When FeY2C4 in Ibam is calculated with DFT (r2SCAN), the percentage lattice strain Δa/a at 1% volume dilatation is 0.19, the percentage b-axis strain at 1% volumetric strain is 0.52 and the percentage change in lattice constant c for a volume change of 1% is 0.29.

We ran r2SCAN+rVV10 on Cs2CeCl6 (dicesium cerium hexachloride) in P-3m1 and found that its percentage lattice strain Δa/a at 1% volume dilatation is 0.30 and its percentage change in lattice constant c for a volume change of 1% is 0.39.

When CrVO4-type vanadium(III) orthophosphate in Cmcm is calculated with r2SCAN+U, the percentage lattice strain Δa/a at 1% volume dilatation is 0.05, the percentage b-axis strain at 1% volumetric strain is 0.42 and the percentage change in lattice constant c for a volume change of 1% is 0.52.

We ran r2SCAN+U on Ni4MgO8 in R-3m and found that its percentage lattice strain Δa/a at 1% volume dilatation is 0.18 and its percentage change in lattice constant c for a volume change of 1% is 0.65.

We ran DFT (r2SCAN) on ZnGaAlO4 in Imma and found that its percentage lattice strain Δa/a at 1% volume dilatation is 0.36, its percentage b-axis strain at 1% volumetric strain is 0.32 and its percentage change in lattice constant c for a volume change of 1% is 0.32.

We ran DFT (r2SCAN) on Ni3Ti-type Pt3Ti and found that its percentage lattice strain Δa/a at 1% volume dilatation is 0.34 and its percentage change in lattice constant c for a volume change of 1% is 0.33.

We ran DFT (r2SCAN) on Al8Fe4Ca in I4/mmm and found that its percentage lattice strain Δa/a at 1% volume dilatation is 0.34 and its percentage change in lattice constant c for a volume change of 1% is 0.32.

When VNbF6 in P-1 is calculated with r2SCAN+U, the percentage lattice strain Δa/a at 1% volume dilatation is 0.52, the percentage b-axis strain at 1% volumetric strain is 0.70 and the percentage change in lattice constant c for a volume change of 1% is 0.06.

We ran DFT (r2SCAN) on NiSi2P3 in Imm2 and found that its percentage lattice strain Δa/a at 1% volume dilatation is 0.39, its percentage b-axis strain at 1% volumetric strain is 0.32 and its percentage change in lattice constant c for a volume change of 1% is 0.29.

We ran r2SCAN+rVV10 on Mg3CdTe4 in P-4m2 and found that its percentage lattice strain Δa/a at 1% volume dilatation is 0.33 and its percentage change in lattice constant c for a volume change of 1% is 0.34.

We ran DFT (r2SCAN) on CaIrO3 (calcium iridate) in Pnma and found that its percentage lattice strain Δa/a at 1% volume dilatation is 0.14, its percentage b-axis strain at 1% volumetric strain is 0.37 and its percentage change in lattice constant c for a volume change of 1% is 0.49.

We ran DFT (r2SCAN) on chalcopyrite SnBeAs2 in I-42d and found that its percentage lattice strain Δa/a at 1% volume dilatation is 0.33 and its percentage change in lattice constant c for a volume change of 1% is 0.33.

We ran r2SCAN+rVV10 on beta-tellurium(IV) oxide in Pbca and found that its percentage lattice strain Δa/a at 1% volume dilatation is 0.61, its percentage b-axis strain at 1% volumetric strain is 0.02 and its percentage change in lattice constant c for a volume change of 1% is 0.37.

When ordered Ga0.5Al1.5O3 in P-1 is calculated with DFT (r2SCAN), the percentage lattice strain Δa/a at 1% volume dilatation is 0.27, the percentage b-axis strain at 1% volumetric strain is 0.32 and the percentage change in lattice constant c for a volume change of 1% is 0.41.

We ran DFT (r2SCAN) on defect chalcopyrite cobalt thiogallate and found that its percentage lattice strain Δa/a at 1% volume dilatation is 0.36 and its percentage change in lattice constant c for a volume change of 1% is 0.27.

When ErTlS2 in R-3m is calculated with r2SCAN+rVV10, the percentage lattice strain Δa/a at 1% volume dilatation is 0.34 and the percentage change in lattice constant c for a volume change of 1% is 0.32.